{"formula": "Fe₈Ga", "sg": "I4/mmm, no. 139", "xc": "DFT (r2SCAN)", "saturation magnetisation μ_0M_s [T]": 2.26, "spin polarization at E_F [%]": -41}